Simulation summary

Task: estimate the DFT-r2SCAN result for NbW2MoB4 [Amm2].
Answer: volume 10.6 Å³/atom

Q: What does r²SCAN+rVV10 give for Y4GeBiTe2 [P2/m]?
A: The volume is 28.8 Å³/atom.

Q: What does DFT-r2SCAN give for tetragonal LaIr2GeAs [P4/nmm, No. 129]?
A: The volume is 18.8 Å³/atom.

Q: What does DFT-r2SCAN give for hexagonal TiCu2 [P6/mmm, No. 191]?
A: The volume is 13.0 Å³/atom.

Q: What does r²SCAN+rVV10 give for monoclinic Cs3AcPu2Te6 [C2/m, No. 12]?
A: The volume is 42.4 Å³/atom.

Q: What does r²SCAN+rVV10 give for YVSe2S2 [P-1]?
A: The volume is 25.6 Å³/atom.

Task: estimate the r²SCAN+rVV10 result for HgPtBr5 [C2/c].
Answer: volume 28.2 Å³/atom

Q: What does r²SCAN+rVV10 give for monoclinic BaSrNi [C2/m, No. 12]?
A: The volume is 39.8 Å³/atom.